First-principles data

[r2SCAN] amorphous In-Zn-O with In:Zn = 2:1, In atom (bonded to 6 O; 2.95 Å from the defect) at interstitial H (charge -1; as a hydroxyl; nearest metals In at 2.4 Å, In at 2.5 Å, In at 2.6 Å, Zn at 2.6 Å and In at 2.9 Å) (remark: not checked against measurements; a learned potential made the glass; the structure isn't a minimum in HSE06; it may ionize in a larger cell; metals trap two of the electrons, and in HSE06 such forms are almost never as stable as charge +1; includes a lasting rearrangement of the glass; without the cell's charged background, about 0.2 eV higher per unit of positive charge; with the core hole its sign may differ): initial-state contribution to the In 1s binding energy shift from the average over In atoms in the defect-free film = -0.22 eV, ΔEB(In 1s, initial state) with respect to the same site in the defect-free cell = 0.21 eV
[r2SCAN] melt-quenched amorphous InGaZnO₄ (quench rate 270 K/ps), In atom (bonded to 5 O; 2.06 Å from the defect) at an O vacancy (charge +2; the missing O was bonded to 1 In and 2 Ga; nearest metals Ga at 2.0 Å, In at 2.1 Å, In at 2.8 Å, Ga at 3.0 Å and Ga at 3.1 Å) (remark: not checked against measurements; a learned potential made the glass; without the cell's charged background, about 0.2 eV higher per unit of positive charge; with the core hole its sign may differ): initial-state contribution to the In 1s binding energy shift from the average over In atoms in the defect-free film = 0.65 eV, ΔEB(In 1s, initial state) with respect to the same site in the defect-free cell = 0.32 eV
[r2SCAN] amorphous In-Ga-O with In:Ga = 1:1, In atom (bonded to 5 O; 3.61 Å from the defect) at interstitial H (charge +1; as a hydroxyl; nearest metals In at 2.7 Å, In at 2.7 Å, In at 2.8 Å, Ga at 3.0 Å and Ga at 3.4 Å) (remark: not checked against measurements; a learned potential made the glass; without the cell's charged background, about 0.2 eV higher per unit of positive charge; with the core hole its sign may differ): initial-state contribution to the In 1s binding energy shift from the average over In atoms in the defect-free film = 0.46 eV, ΔEB(In 1s, initial state) with respect to the same site in the defect-free cell = 0.09 eV
[r2SCAN] a-In–Ga–Zn–O with cation ratio In:Ga:Zn = 2:3:1, In atom (bonded to 4 O; 3.90 Å from the defect) at interstitial H (charge +1; as a hydroxyl; nearest metals Ga at 2.4 Å, Ga at 2.5 Å, Ga at 2.9 Å, Ga at 2.9 Å and In at 3.4 Å) (remark: not checked against measurements; a learned potential made the glass; without the cell's charged background, about 0.2 eV higher per unit of positive charge; with the core hole its sign may differ): initial-state contribution to the In 1s binding energy shift from the average over In atoms in the defect-free film = 0.43 eV, ΔEB(In 1s, initial state) with respect to the same site in the defect-free cell = 0.07 eV
[r2SCAN] a-In–Ga–Zn–O with cation ratio In:Ga:Zn = 3:2:1, In atom (bonded to 5 O and 1 H; to 6 O without the defect; 1.96 Å from the defect) at an O vacancy holding one H (charge +1; as H on metal; the missing O was bonded to 1 In, 2 Ga and 1 Zn; nearest metals Ga at 1.8 Å, In at 2.0 Å, Ga at 2.6 Å, Zn at 3.1 Å and Ga at 3.2 Å) (remark: not checked against measurements; a learned potential made the glass; without the cell's charged background, about 0.2 eV higher per unit of positive charge; with the core hole its sign may differ): initial-state contribution to the In 1s binding energy shift from the average over In atoms in the defect-free film = 0.42 eV, ΔEB(In 1s, initial state) with respect to the same site in the defect-free cell = 0.45 eV
[r2SCAN] amorphous In-Zn oxide (In:Zn = 1:2), In atom (bonded to 5 O; 2.32 Å from the defect) at an O vacancy (charge +2; the missing O was bonded to 2 In and 1 Zn; nearest metals In at 2.1 Å, Zn at 2.2 Å, In at 2.3 Å, Zn at 2.6 Å and Zn at 3.2 Å) (remark: not checked against measurements; a learned potential made the glass; without the cell's charged background, about 0.2 eV higher per unit of positive charge; with the core hole its sign may differ): initial-state contribution to the In 1s binding energy shift from the average over In atoms in the defect-free film = 0.05 eV, ΔEB(In 1s, initial state) with respect to the same site in the defect-free cell = 0.43 eV
[r2SCAN] amorphous In-Ga-Zn oxide (In:Ga:Zn = 1:4:1), In atom (with a share of the trapped electrons; neighbours O at 2.16, 2.17, 2.24 and 2.31 Å; nearest metal Ga at 2.94 Å; 1.8 Å from the defect) at an O vacancy holding one H (charge -1; as H on metal; the missing O was bonded to 1 In and 2 Ga; nearest metals In at 1.8 Å, Ga at 1.8 Å, Ga at 2.4 Å, Ga at 3.2 Å and Ga at 3.3 Å) (remark: not checked against measurements; a learned potential made the glass; metals trap two of the electrons, and in HSE06 such forms are almost never as stable as charge +1; without the cell's charged background, about 0.2 eV higher per unit of positive charge; with the core hole its sign may differ): initial-state contribution to the In 1s binding energy shift from the average over In atoms in the defect-free film = 0.01 eV, ΔEB(In 1s, initial state) with respect to the same site in the defect-free cell = 0.05 eV
[r2SCAN] a-In–Ga–Zn–O with cation ratio In:Ga:Zn = 2:1:3, In atom (bonded to 6 O; 3.73 Å from the defect) at interstitial H (charge -1; as H on metal; nearest metals Zn at 1.9 Å, In at 1.9 Å, Zn at 2.1 Å, Zn at 2.2 Å and In at 3.4 Å) (remark: not checked against measurements; a learned potential made the glass; usually not the lowest form at this charge; includes a lasting rearrangement of the glass; without the cell's charged background, about 0.2 eV higher per unit of positive charge; with the core hole its sign may differ): initial-state contribution to the In 1s binding energy shift from the average over In atoms in the defect-free film = -0.01 eV, ΔEB(In 1s, initial state) with respect to the same site in the defect-free cell = -0.14 eV
[r2SCAN] amorphous In-Ga-O with In:Ga = 3:1, In atom (bonded to 6 O; 3.66 Å from the defect) at interstitial H (charge +1; as a hydroxyl; nearest metals Ga at 2.5 Å, In at 2.6 Å, In at 2.9 Å, In at 3.0 Å and In at 3.1 Å) (remark: not checked against measurements; a learned potential made the glass; without the cell's charged background, about 0.2 eV higher per unit of positive charge; with the core hole its sign may differ): initial-state contribution to the In 1s binding energy shift from the average over In atoms in the defect-free film = 0.48 eV, ΔEB(In 1s, initial state) with respect to the same site in the defect-free cell = 0.08 eV
[r2SCAN] a-In–Ga–Zn–O with cation ratio In:Ga:Zn = 4:1:1, In atom (bonded to 4 O and 1 H; to 5 O without the defect; 1.99 Å from the defect) at an O vacancy with one H 2.5 Å away (charge -1; as H on metal; the missing O was bonded to 4 In; the metals nearest to the vacant site are In at 1.9 Å, In at 2.0 Å, In at 2.0 Å, In at 2.4 Å and In at 3.7 Å) (remark: not checked against measurements; a learned potential made the glass; the structure isn't a minimum in HSE06; it may ionize in a larger cell; metals trap two of the electrons, and in HSE06 such forms are almost never as stable as charge +1; includes a lasting rearrangement of the glass; without the cell's charged background, about 0.2 eV higher per unit of positive charge; with the core hole its sign may differ): initial-state contribution to the In 1s binding energy shift from the average over In atoms in the defect-free film = 0.54 eV, ΔEB(In 1s, initial state) with respect to the same site in the defect-free cell = 0.47 eV
[r2SCAN] amorphous In-Ga oxide (In:Ga = 2:1), In atom (with a share of the trapped electrons; neighbours O at 2.12, 2.21, 2.26, 2.31 and 2.48 Å; nearest metal Ga at 2.77 Å; 2.0 Å from the defect) at an O vacancy (charge 0; the missing O was bonded to 2 In and 1 Ga; nearest metals Ga at 1.6 Å, In at 2.0 Å, In at 2.6 Å, In at 3.1 Å and In at 3.4 Å) (remark: not checked against measurements; a learned potential made the glass; with the core hole its sign may differ): initial-state contribution to the In 1s binding energy shift from the average over In atoms in the defect-free film = 0.34 eV, ΔEB(In 1s, initial state) with respect to the same site in the defect-free cell = 0.24 eV
[r2SCAN] a-In–Ga–Zn–O with cation ratio In:Ga:Zn = 2:1:1, In atom (bonded to 5 O; to 6 O without the defect; 2.42 Å from the defect) at an O vacancy (charge +2; the missing O was bonded to 3 In and 1 Zn; nearest metals In at 2.2 Å, In at 2.4 Å, In at 2.4 Å, Zn at 2.9 Å and Ga at 3.5 Å) (remark: not checked against measurements; a learned potential made the glass; includes a lasting rearrangement of the glass; without the cell's charged background, about 0.2 eV higher per unit of positive charge; with the core hole its sign may differ): initial-state contribution to the In 1s binding energy shift from the average over In atoms in the defect-free film = -0.10 eV, ΔEB(In 1s, initial state) with respect to the same site in the defect-free cell = 0.27 eV
[r2SCAN] amorphous In-Zn-O with In:Zn = 5:1, In atom (bonded to 6 O; 2.68 Å from the defect) at an O vacancy holding one H (charge -1; as H on metal; the missing O was bonded to 4 In; nearest metals In at 2.0 Å, In at 2.2 Å, In at 2.3 Å, In at 2.4 Å and Zn at 3.3 Å) (remark: not checked against measurements; a learned potential made the glass; it may ionize in a larger cell; metals trap two of the electrons, and in HSE06 such forms are almost never as stable as charge +1; without the cell's charged background, about 0.2 eV higher per unit of positive charge; with the core hole its sign may differ): initial-state contribution to the In 1s binding energy shift from the average over In atoms in the defect-free film = 0.68 eV, ΔEB(In 1s, initial state) with respect to the same site in the defect-free cell = 0.11 eV
[r2SCAN] amorphous In-Ga-Zn oxide (In:Ga:Zn = 3:1:1), In atom (bonded to 5 O; 2.43 Å from the defect) at interstitial H (charge -1; as a hydroxyl; nearest metals In at 2.4 Å, In at 2.7 Å, In at 2.7 Å, In at 3.0 Å and Ga at 3.2 Å) (remark: not checked against measurements; a learned potential made the glass; the structure isn't a minimum in HSE06; it may ionize in a larger cell; metals trap two of the electrons, and in HSE06 such forms are almost never as stable as charge +1; without the cell's charged background, about 0.2 eV higher per unit of positive charge; with the core hole its sign may differ): initial-state contribution to the In 1s binding energy shift from the average over In atoms in the defect-free film = 0.23 eV, ΔEB(In 1s, initial state) with respect to the same site in the defect-free cell = 0.26 eV
[r2SCAN] a-In–Ga–Zn–O with cation ratio In:Ga:Zn = 10:1:1, In atom (bonded to 6 O; 3.47 Å from the defect) at an O vacancy with one H 3.6 Å away (charge -1; as H on metal; the missing O was bonded to 3 In and 1 Zn; the metals nearest to the vacant site are In at 1.7 Å, In at 2.0 Å, In at 2.3 Å, In at 3.5 Å and In at 3.9 Å) (remark: not checked against measurements; a learned potential made the glass; it may ionize in a larger cell; metals trap two of the electrons, and in HSE06 such forms are almost never as stable as charge +1; without the cell's charged background, about 0.2 eV higher per unit of positive charge; with the core hole its sign may differ): initial-state contribution to the In 1s binding energy shift from the average over In atoms in the defect-free film = -0.05 eV, ΔEB(In 1s, initial state) with respect to the same site in the defect-free cell = -0.04 eV
[r2SCAN] amorphous In-Ga oxide (In:Ga = 1:2), In atom (bonded to 6 O; 3.89 Å from the defect) at an O vacancy holding one H (charge -1; as H on metal; the missing O was bonded to 2 In and 1 Ga; nearest metals In at 1.6 Å, Ga at 1.8 Å, In at 2.5 Å, Ga at 3.1 Å and Ga at 3.3 Å) (remark: not checked against measurements; a learned potential made the glass; metals trap two of the electrons, and in HSE06 such forms are almost never as stable as charge +1; without the cell's charged background, about 0.2 eV higher per unit of positive charge; with the core hole its sign may differ): initial-state contribution to the In 1s binding energy shift from the average over In atoms in the defect-free film = -0.52 eV, ΔEB(In 1s, initial state) with respect to the same site in the defect-free cell = -0.16 eV
[r2SCAN] amorphous In-Zn oxide (In:Zn = 1:3), In atom (bonded to 5 O; 3.48 Å from the defect) at an O vacancy holding one H (charge -1; as H on metal; the missing O was bonded to 1 In and 3 Zn; nearest metals Zn at 1.5 Å, Zn at 1.9 Å, In at 2.2 Å, Zn at 2.7 Å and Zn at 2.9 Å) (remark: not checked against measurements; a learned potential made the glass; it may ionize in a larger cell; metals trap two of the electrons, and in HSE06 such forms are almost never as stable as charge +1; without the cell's charged background, about 0.2 eV higher per unit of positive charge; with the core hole its sign may differ): initial-state contribution to the In 1s binding energy shift from the average over In atoms in the defect-free film = 0.10 eV, ΔEB(In 1s, initial state) with respect to the same site in the defect-free cell = -0.02 eV
[r2SCAN] amorphous In-Zn-O with In:Zn = 1:1, In atom (bonded to 6 O; 3.24 Å from the defect) at interstitial H (charge -1; as H on metal; nearest metals Zn at 1.6 Å, In at 1.9 Å, Zn at 2.2 Å, In at 3.2 Å and In at 3.2 Å) (remark: not checked against measurements; a learned potential made the glass; usually not the lowest form at this charge; without the cell's charged background, about 0.2 eV higher per unit of positive charge; with the core hole its sign may differ): initial-state contribution to the In 1s binding energy shift from the average over In atoms in the defect-free film = -0.28 eV, ΔEB(In 1s, initial state) with respect to the same site in the defect-free cell = 0.00 eV
[r2SCAN] amorphous In-Ga-Zn oxide (In:Ga:Zn = 2:1:2), In atom (bonded to 4 O; 2.78 Å from the defect) at interstitial H (charge -1; as H on metal; nearest metals Zn at 1.6 Å, Ga at 1.8 Å, In at 2.8 Å, In at 3.1 Å and In at 3.3 Å) (remark: not checked against measurements; a learned potential made the glass; usually not the lowest form at this charge; without the cell's charged background, about 0.2 eV higher per unit of positive charge; with the core hole its sign may differ): initial-state contribution to the In 1s binding energy shift from the average over In atoms in the defect-free film = 0.06 eV, ΔEB(In 1s, initial state) with respect to the same site in the defect-free cell = -0.08 eV
[r2SCAN] a-In–Ga–Zn–O with cation ratio In:Ga:Zn = 1:2:1, In atom (bonded to 5 O; to 6 O without the defect; 2.35 Å from the defect) at an O vacancy (charge +2; the missing O was bonded to 2 In, 1 Ga and 1 Zn; nearest metals In at 2.3 Å, In at 2.5 Å, Ga at 2.5 Å, Zn at 2.5 Å and In at 3.3 Å) (remark: not checked against measurements; a learned potential made the glass; without the cell's charged background, about 0.2 eV higher per unit of positive charge; with the core hole its sign may differ): initial-state contribution to the In 1s binding energy shift from the average over In atoms in the defect-free film = 0.43 eV, ΔEB(In 1s, initial state) with respect to the same site in the defect-free cell = 0.74 eV